Simulation summary

Compound  Case  Functional  Remark  Result
low-density amorphous structure of InGaZnO₄ at 4.75 grams per cubic centimetre  O atom (bonded to 1 Ga and 2 Zn; 3.79 Å from the defect) at interstitial H (charge -1; as a hydroxyl; nearest metals Zn at 2.5 Å, In at 2.6 Å, Zn at 2.6 Å, In at 3.0 Å and Zn at 3.0 Å)  LAK on r2SCAN geometries  such values missed their lab check; a learned potential made the glass; it may ionize in a larger cell; metals trap two of the electrons, and in HSE06 such forms are almost never as stable as charge +1; the sign means little, as η is near 1  ¹⁷O C_Q 2.70 MHz
wurtzite GaN with Ca on 16.7% of the cation sites and Ge on 16.7% of the cation sites  stress-free, one quasi-random Ga32Ca8Ge8N48 cell, uniform polarization reversal through the layered hexagonal structure  DFT (PBEsol)  the same calculation in r2SCAN+rVV10 missed its lab check; real films switch at far lower fields  intrinsic coercive field from the maximum slope of the switching path, forward 36.2 MV/cm; homogeneous-switching coercive field from the path's steepest slope, backward 37.0 MV/cm
splitting of the silicon–hydrogen bond of Si(GeH₃)₃–H (a cluster mimicking SiGe) by the HF₂⁻ anion in water  3 further explicit waters, etchant at 1 mol/L, associative path  ωB97M-V/SMD//B3LYP-D4  this method missed its lab check; the change with temperature is unreliable  Gibbs free energy barrier at 80 °C (largest rise from the reactants or any preceding minimum) 99.7 kJ/mol; log₁₀(k_TST/s⁻¹) per bond (80 °C, [etchant] = 1 M) -1.9
gas-phase reaction GeMe3(OMe) → GeMe2(OMe) + Me  -  a collision-limit estimate on ωB97M-V//PBE0-D3(BJ)  not checked against measurements  log10 k_∞ (s⁻¹), upper bound, 200 °C -18.1; log10 k_∞ (s⁻¹), upper bound, 300 °C -11.7; log10 k_∞ (s⁻¹), upper bound, 400 °C -7.2